According to transition-state theory on optB88-vdW//r2SCAN+rVV10, the reaction O-H* + APTES → O-Si(OEt)2(C3H8N)* + EtOH (APTES = (3-aminopropyl)triethoxysilane) on SiOCH model surface of methylated a-SiO2 (2.8 Si-CH3/nm², 1.4 OH/nm²) (supercell area 1.45 nm², p_gas = 10 Pa) (remark: r2SCAN+rVV10 missed its lab check on sticking probabilities; one patch of a glass that a learned potential made; the slab may have a lower form) has a log10 of the net rate per site in s⁻¹ at 150 °C, ignoring competing reactions of -2.3, a log10 of the net rate per site in s⁻¹ at 250 °C, ignoring competing reactions of -1.7, a log10 of the net rate per site in s⁻¹ at 350 °C, ignoring competing reactions of -2.4 and a log10 of the net rate per site in s⁻¹ at 450 °C, ignoring competing reactions of -2.8.

At the transition-state theory on HSE06-D3(BJ)//r2SCAN+rVV10 level, the reaction N-H* + Si3H8 → N-SiH2(SiH3)* + SiH4 on amorphous Si3N4 film surface with NH2 and NH site densities of 4.3 and 4.3 nm⁻², respectively (supercell area 1.16 nm², p_gas = 10 Pa) (remark: r2SCAN+rVV10 missed its lab check on sticking probabilities; its edge-sharing tetrahedra may be unusually reactive; one patch of a glass that a learned potential made; other bonds change too; the saddle may be that of another motion; the slab has a lower form) shows a log10 of the net rate per site in s⁻¹ at 150 °C, ignoring competing reactions of -4.8, a log10 of the net rate per site in s⁻¹ at 250 °C, ignoring competing reactions of -4.0, a log10 of the net rate per site in s⁻¹ at 350 °C, ignoring competing reactions of -3.4 and a log10 of the net rate per site in s⁻¹ at 450 °C, ignoring competing reactions of -2.9.